BrI2Ti (Ama2), uniaxial [010] strain of +2% by r2SCAN+D3(BJ) -> lattice parameter along the a axis 6.500 Å, b 7.172 Å, length of lattice vector c 11.96 Å, crystallographic density Dx 4.545 g/cm3, average nearest-neighbor distance ⟨dNN⟩ 2.689 Å, shortest I–X distance (X in the first shell) 2.783 Å